Task: estimate the rev-vdW-DF2 result for Sr₂SI₂ (P3̄m1).
Answer: hole effective mass mh* harmonically averaged over directions 0.672 m₀, shear modulus (VRH average) 10.49 GPa, modulus of elasticity (Hill average) 26.62 GPa, elastic stiffness c11 43.22 GPa and elastic stiffness c12 12.54 GPa

Task: estimate the DFT (PBEsol) result for In5AlP5Sb (P3m1).
Answer: shear modulus (VRH average) 28.95 GPa, modulus of elasticity (Hill average) 75.31 GPa, elastic stiffness c11 106.0 GPa, elastic stiffness c12 44.13 GPa, elastic stiffness c13 36.79 GPa and elastic stiffness c33 119.6 GPa

Task: estimate the DFT (r2SCAN) result for PtCo₂PdNi₄ (P4̄m2).
Answer: mean atomic volume 11.9 A^3/atom

Experiment gives WS2 (R3m) an optical gap of 2.07 eV (3R).
Task: estimate the HSE06+D3 result for 3R-WS₂.
Answer: calculated band-gap energy 1.72 eV

Q: What does DFT (r2SCAN) give for Ga4NPAs2 (P3m1) (at 2 GPa)?
A: The a-axis lattice constant is 3.748 Å, the lattice parameter c is 12.34 Å, the mass density is 5.238 g/cm^3, the nearest-neighbor distance averaged over all atoms is 2.226 Å and the first-shell ⟨d⟩ at the Ga site is 2.292 Å.

Task: estimate the GFN1-xTB (tight binding) result for Ge₄SiC₅ (R3m).
Answer: mean atomic volume 13.0 A^3/atom

Task: estimate the vdW-DF-cx result for Mn₃Fe (P6₃/mmc).
Answer: electronic density of states near the Fermi level (within about 0.2 eV) 1.254 states/eV per atom

Q: What does hybrid DFT (HSE06) give for MgLa₂SnO₆ (R3̄)?
A: The calculated lowest direct bandgap is 6.073 eV.